Simulation summary

* In5AlAs6 (C2, No. 5), zinc on the aluminum site, 1/4 substitution: r2SCAN calculated widest gap near the Fermi level 0.437 eV, calculated gap between filled and empty levels 0.000 eV